DFT results

## popovite (Cu5O2(AsO4)2)
r²SCAN results
formation energy: -0.99 eV per atom

## trigonal Mg3O(OH)4 (P-3m1)
r²SCAN+rVV10 results
formation energy: -2.08 eV per atom

## rhombohedral Ru4Pt3 (R-3m)
r²SCAN results
formation energy: 0.05 eV per atom

## cubic Pr4AsS3 (Pm-3m)
r²SCAN+rVV10 results
formation energy: -2.21 eV per atom

## monoclinic BaMg3TiN4 (Cm)
r²SCAN results
formation energy: -1.20 eV per atom

## LiC5H3O4N2·H2O (P1)
r²SCAN results
formation energy: -0.84 eV per atom

## orthorhombic Ni2RhP (Cmcm)
r²SCAN results
formation energy: -0.49 eV per atom

## rhombohedral BaCo12Si6 (R-3m), no spin
r²SCAN results
formation energy: -0.13 eV per atom

## tetragonal BiIn3Te2 (I4/mmm)
vdW-DF-cx results
formation energy: -0.18 eV per atom

## orthorhombic Co8GeSi2 (Immm)
r²SCAN results
formation energy: -0.10 eV per atom

## rhombohedral InGaAsP (R3m)
r²SCAN+rVV10 results
formation energy: -0.35 eV per atom

## hexagonal Rb2S2 (P-62m)
r²SCAN results
formation energy: -1.09 eV per atom